The (110) facet of HfZrMoIr (F-43m) (4.6 Å film) was studied in r2SCAN meta-GGA, where its work function φ equals 4.1 eV.
A (010)-oriented film of AuAg4Sn (about 9 Å thick (on the ordered crystal's own axes), with Ga for the outermost Sn) was studied in HSEsol, where its work function φ equals 4.1 eV.
Within r²SCAN+D3(BJ), the (100) facet of Y2CuSe (Cmcm) (7.7 Å film) is found to have a work function φ of 2.8 eV.
Within DFT (PBEsol), the (001) facet of Ir2Ni (I4/mmm) (21.6 Å film) is found to have a work function φ of 5.7 eV.
Within r2SCAN meta-GGA, the (100) facet of Sc6CN2 (C2/m) (20.6 Å film) is found to have a work function φ of 2.7 eV.
Substitutional Bi on the Se site (site 4 of 5) in a sheet of Ga6Se5S (1 in 15) was studied in HSE06 hybrid DFT (remark: doubtful), where its work function φ equals 5.7 eV.
Within HSE06 hybrid DFT, the (11-20) facet of MnPdS2 (R-3m) (9.3 Å film) is found to have a work function φ of 5.2 eV.
The (101) surface of Y5PtZn4 (P4/mmm) (3.5 Å film) was studied in DFT (PBEsol), where its work function φ equals 3.5 eV.
The (010) facet of Ba6PN2 (C2/m) (8.2 Å film) was studied in r²SCAN+D3(BJ), where its work function φ equals 2.1 eV.
Within r²SCAN+SOC, the (11-20) facet of Ti2GaC (R3m) (4.6 Å film) is found to have a work function φ of 3.5 eV.
The (101) surface of V2Ir3Zn (P4/mmm) (10.7 Å film) was studied in OFR2, where its work function φ equals 4.4 eV.
Within MS-PBEl, the (010) facet of La4CSe3 (P2/c) (8.4 Å film) is found to have a work function φ of 2.5 eV.
Within r²SCAN+SOC, the (110) facet of Ti5Ru3 (P4/mmm) (8.6 Å film) is found to have a work function φ of 4.4 eV.
Within DFT (PBEsol), a sheet of Ta4WSe10 is found to have a work function φ of 5.3 eV.
The (100) facet of Ba2Y2Ge2O (I4/mmm) (7.0 Å film) was studied in r²SCAN+D3(BJ), where its work function φ equals 2.9 eV.
Within DFT-LDA, the (110) facet of Mg3Pd2In (P4/mmm) (8.7 Å film) is found to have a work function φ of 4.2 eV.
The (100) facet of MgMnP (P4/nmm) (9.3 Å film) was studied in HSEsol, where its work function φ equals 4.2 eV.
The (100) facet of MoRh2 (Pnma) (9.4 Å film) was studied in r2SCAN meta-GGA, where its work function φ equals 4.7 eV.
Within r2SCAN meta-GGA, the (10-10) facet of MgIn2 (P-62m) (4.8 Å film) is found to have a work function φ of 3.8 eV.
Within HSE06 hybrid DFT, the (110) surface of CaRhZn (Pnma) (11.1 Å film) is found to have a work function φ of 3.1 eV.
Within DFT (PBEsol), the (100) facet of CaCuSn (P4/nmm) (4.4 Å film) is found to have a work function φ of 3.5 eV.
The (11-20) facet of In5P4As (R-3m) (3.9 Å film) was studied in r²SCAN+SOC, where its work function φ equals 4.6 eV.
Within WC, the (110) facet of Ta4Rh5In (P4/mmm) (8.1 Å film) is found to have a work function φ of 4.3 eV.
Within DFT (PBEsol), a (10-10)-oriented film of Pd2AuCuSn4 (about 11 Å thick) is found to have a work function φ of 4.3 eV.